compound	space group	system	method	remark	result
alpha-quartz silicon dioxide	P3221, no. 154	Hf_{Si}-S_{O} complex, charge +1, spin 1/2, about C1 symmetry, nucleus: O with 1 Si at 1.61 Å and 1 Hf at 1.93 Å, 2.81 Å from the atom with the most spin	DD-PBE0 on HSE06 geometries	-	isotropic ¹⁷O hyperfine coupling a -15.6 MHz; axial ¹⁷O hyperfine coupling b (A∥ = a + 2b) -4.52 MHz; quadrupole coupling eQVzz/h of ¹⁷O -2.99 MHz; net spin on the atom (in its Voronoi cell) 0.029 electrons
β-Ga2O3	C2/m	Pb on Ga's site, charge 0, spin 1/2, on the Ga site with 6 O at a mean 2.00 Å, about Cs symmetry, nucleus: O with 3 Ga at 1.87 to 2.07 Å and 1 Pb at 2.28 Å, 2.28 Å from the atom with the most spin	HSE	this charge is never the stable one	isotropic ¹⁷O hyperfine coupling a -56.8 MHz; axial ¹⁷O hyperfine coupling b (A∥ = a + 2b) -14.2 MHz; quadrupole coupling eQVzz/h of ¹⁷O -2.63 MHz; field-gradient asymmetry η 0.47; net spin on the atom (in its Voronoi cell) 0.085 electrons; net s spin on the atom (in its PAW sphere) 0.007 electrons
sapphire (aluminium oxide)	-	F_{O}-N_{O} complex, charge -1, spin 1/2, about C1 symmetry, nucleus: O with 4 Al at 1.86 to 1.90 Å, 1.87 Å from the atom with the most spin	DD-PBE0 on HSE06 geometries	this charge is never the stable one	isotropic ¹⁷O hyperfine coupling a -109 MHz; axial ¹⁷O hyperfine coupling b (A∥ = a + 2b) -7.07 MHz; net spin on the atom (in its Voronoi cell) 0.063 electrons
monoclinic HfO2	P21/c	La on Hf's site next to W on Hf's site, charge 0, spin 1/2, about C1 symmetry, nucleus: O with 1 W at 1.94 Å and 2 Hf at 2.16 to 2.17 Å, 1.94 Å from the atom with the most spin	HSE	-	isotropic ¹⁷O hyperfine coupling a 2.93 MHz; axial ¹⁷O hyperfine coupling b (A∥ = a + 2b) -5.69 MHz; quadrupole coupling eQVzz/h of ¹⁷O -2.87 MHz; field-gradient asymmetry η 0.86; net spin on the atom (in its Voronoi cell) 0.033 electrons; net p spin on the atom (in its PAW sphere) 0.006 electrons
baddeleyite (zirconium oxide)	-	Y_{Zr}-Y_{Zr} complex, charge -1, spin 1/2, about C1 symmetry, nucleus: O with 2 Zr at 2.02 to 2.05 Å and 1 Y at 2.28 Å, 2.81 Å from the atom with the most spin	r²SCAN on HSE06 geometries	this charge is never the stable one; in a test radical the isotropic part was over 25% off the all-electron value	isotropic ¹⁷O hyperfine coupling a -4.90 MHz; axial ¹⁷O hyperfine coupling b (A∥ = a + 2b) -6.25 MHz
wurtzite ZnO	P63mc	Ag on Zn's site next to Li on Zn's site, charge -1, spin 1/2, about Cs symmetry, nucleus: O with 2 Zn at 1.92 Å, 1 Ag at 2.02 Å and 1 Li at 2.09 Å, 2.02 Å from the atom with the most spin	HSE	-	isotropic ¹⁷O hyperfine coupling a -26.8 MHz; axial ¹⁷O hyperfine coupling b (A∥ = a + 2b) -42.4 MHz; quadrupole coupling eQVzz/h of ¹⁷O -4.82 MHz; field-gradient asymmetry η 0.72; net spin on the atom (in its Voronoi cell) 0.257 electrons; net s spin on the atom (in its PAW sphere) 0.005 electrons
rutile GeO2	P42/mnm	Cu on Ge's site, charge +1, spin 2, about C2v symmetry, nucleus: O with 2 Ge at 1.83 to 1.87 Å and 1 Cu at 1.90 Å, 1.9 Å from the atom with the most spin, mean of 2 alike	r²SCAN on HSE06 geometries	not a gapped ground state in this method; in a test radical the isotropic part was over 25% off the all-electron value	isotropic ¹⁷O hyperfine coupling a -17.5 MHz; axial ¹⁷O hyperfine coupling b (A∥ = a + 2b) -6.11 MHz
rutile titania	P42/mnm, no. 136	Mg_{Ti}-Mg_{Ti} complex, charge -1, spin 1/2, about C1 symmetry, nucleus: O with 1 O at 1.32 Å, 1 Mg at 2.07 Å and 1 Ti at 2.16 Å, with the most spin	HSE	this charge is never the stable one	isotropic ¹⁷O hyperfine coupling a -44.6 MHz; axial ¹⁷O hyperfine coupling b (A∥ = a + 2b) -83.5 MHz; net spin on the atom (in its Voronoi cell) 0.476 electrons; net s spin on the atom (in its PAW sphere) 0.008 electrons; net p spin on the atom (in its PAW sphere) 0.395 electrons
cubic Y2O3	Ia-3	interstitial O next to interstitial O, charge +1, spin 1/2, about C1 symmetry, nucleus: O with 1 O at 1.32 Å and 2 Y at 2.30 to 2.32 Å, part of the defect and with the most spin	HSE	-	isotropic ¹⁷O hyperfine coupling a -47.8 MHz; axial ¹⁷O hyperfine coupling b (A∥ = a + 2b) -96.5 MHz; quadrupole coupling eQVzz/h of ¹⁷O 15.1 MHz; field-gradient asymmetry η 0.78; net spin on the atom (in its Voronoi cell) 0.546 electrons; net s spin on the atom (in its PAW sphere) 0.009 electrons
hafnon (hafnium orthosilicate)	-	La_{Hf}-H_{i} complex, charge -1, spin 1/2, about C1 symmetry, nucleus: O with 1 Si at 1.63 Å, 1 Hf at 2.11 Å and 1 La at 2.50 Å, 1.91 Å from the atom with the most spin	r²SCAN on HSE06 geometries	this charge is never the stable one; in a test radical the isotropic part was over 25% off the all-electron value	isotropic ¹⁷O hyperfine coupling a -64.1 MHz; axial ¹⁷O hyperfine coupling b (A∥ = a + 2b) -27.9 MHz
magnesia	-	point defect Hf_{Mg}, charge 0, spin 1, about C2h symmetry, nucleus: O with 5 Mg at 2.02 to 2.18 Å and 1 Hf at 2.22 Å, 2.22 Å from the atom with the most spin, mean of 2 alike	HSE	-	isotropic ¹⁷O hyperfine coupling a -9.82 MHz; axial ¹⁷O hyperfine coupling b (A∥ = a + 2b) 2.46 MHz; quadrupole coupling eQVzz/h of ¹⁷O 0.47 MHz; field-gradient asymmetry η 0.31; net spin on the atom (in its Voronoi cell) 0.091 electrons; net s spin on the atom (in its PAW sphere) 0.002 electrons
diamond-cubic Ge	Fd-3m	S on Ge's site next to interstitial O, at the measured lattice, charge +1, spin 1/2, about C1 symmetry, nucleus: O with 2 Ge at 1.76 to 1.80 Å, part of the defect, 3.68 Å from the atom with the most spin	PBEsol on HSE06 geometries	-	isotropic ¹⁷O hyperfine coupling a -2.78 MHz; axial ¹⁷O hyperfine coupling b (A∥ = a + 2b) -0.59 MHz; quadrupole coupling eQVzz/h of ¹⁷O -6.53 MHz; net spin on the atom (in its Voronoi cell) 0.006 electrons
bixbyite indium sesquioxide	Ia-3, no. 206	Ga_{In}-Mo_{In} complex, charge +2, spin 1/2, on the In site with 6 O at a mean 2.19 Å and the In site with 6 O at a mean 2.19 Å, about C1 symmetry, nucleus: O with 1 Mo at 1.94 Å and 3 In at 2.25 to 2.36 Å, 1.94 Å from the atom with the most spin	r²SCAN on HSE06 geometries	in a test radical the isotropic part was over 25% off the all-electron value	isotropic ¹⁷O hyperfine coupling a -7.68 MHz; axial ¹⁷O hyperfine coupling b (A∥ = a + 2b) -7.18 MHz
ordered Hf0.5Zr0.5O2	Pc, no. 7	point defect Ag_{Hf}, polar orthorhombic phase, Hf and Zr in alternate (001) planes, charge 0, spin 1/2, about C1 symmetry, nucleus: O with 1 Ag at 2.06 Å, 2 Zr at 2.15 to 2.31 Å and 1 Hf at 2.19 Å, 2.64 Å from the atom with the most spin	DD-PBE0 on HSE06 geometries	-	isotropic ¹⁷O hyperfine coupling a -4.41 MHz; axial ¹⁷O hyperfine coupling b (A∥ = a + 2b) -3.00 MHz; quadrupole coupling eQVzz/h of ¹⁷O -5.06 MHz; net spin on the atom (in its Voronoi cell) 0.015 electrons